First-principles data

LDA gives SbTe2Se3 in Pm (remark: doubtful: it includes the strain energy of another functional's geometry) an energy of mixing from SbTe5 and SbSe5 in the P2/m structure of -29.40 meV/atom.